cubic SrSnO3 (space group Pm-3m) by PET-MAD-S 1.6 (machine-learned potential) -> highest Γ-point phonon frequency of the simulation cell 819.1 cm⁻¹
Ca4Ti2SiGeO12 (space group No. 139) by MACE-MPA-0+D3(BJ) (machine-learned potential) -> highest Γ-point phonon frequency of the simulation cell 954.1 cm⁻¹
ordered Sn1.5Ge1.5N4 (space group No. 6) by PET-OMAD-S (machine-learned potential) -> highest Γ-point phonon frequency of the simulation cell 845.4 cm⁻¹
ZnCdGe2As4 (space group No. 82) by PET-OMAD-S (machine-learned potential) -> highest Γ-point phonon frequency of the simulation cell 261.6 cm⁻¹, enthalpy of mixing ΔH_mix from the I-42d end members CdGeAs2 and ZnGeAs2 7.514 meV/atom
tetragonal NaNbO3 (space group No. 127) by MACE-MPA-0 (machine-learned potential) -> highest Γ-point phonon frequency of the simulation cell 861.6 cm⁻¹
Si3Ge5 (space group P-43m) by PET-MAD-S 1.6 (machine-learned potential) -> highest Γ-point phonon frequency of the simulation cell 399.5 cm⁻¹, mixing energy relative to Ge and Si in the Fd-3m structure 5.304 meV/atom
ZrHf2SiO8 (space group No. 47) by r2SCAN -> highest Γ-point phonon frequency of the simulation cell 894.9 cm⁻¹
NbPO5 (space group No. 129) by PBEsol -> highest Γ-point phonon frequency of the simulation cell 1146 cm⁻¹